Task: estimate the r2SCAN+rVV10 result for orthorhombic Y4C5(110) on top of orthorhombic CaSO4(010).
Answer: smallest cross-interface atomic separation 2.33 angstrom and interfacial dipole shift 0.833 eV

Q: What does r2SCAN+rVV10 give for hexagonal Ti3Al(0001) on top of cubic K2Te(111)?
A: The smallest cross-interface atomic separation is 2.96 angstrom and the interfacial dipole shift is 3.50 eV.

Q: What does r2SCAN+rVV10 give for cubic Ti3AlC(100) on top of tetragonal Zn3P2(001)?
A: The smallest cross-interface atomic separation is 2.43 angstrom and the interfacial dipole shift is 0.771 eV.

Q: What does r2SCAN+rVV10 give for R-3m Ti5Al2C3(0001) on Pmc21 AlGaN2(010) [wurtzite (10-10)]?
A: The smallest cross-interface atomic separation is 2.04 angstrom and the interfacial dipole shift is 0.788 eV.